rev-vdW-DF2 gives atomic O adsorbed on Ru(0001) precovered with 2.0 tmm per nm² (1.02 nm² cell, tmm: trimethylenemethane) a net atoms-in-molecules (AIM) charge of the adsorbate of -0.88 e, a work function shift upon adsorption of 0.05 eV and a highest harmonic wavenumber of the adsorbate of 458 cm^-1. rev-vdW-DF2 predicts that Mo(C6H6) adsorbed on Mo(110) precovered with 8.0 O per nm² (1.12 nm² cell) has a net atoms-in-molecules (AIM) charge of the adsorbate of 0.57 e, a work function shift upon adsorption of -1.12 eV and a highest harmonic wavenumber of the adsorbate of 3128 cm^-1.